ScMnCu4 [F-43m] by r²SCAN with spin–orbit coupling -> spin magnetisation 0.63 T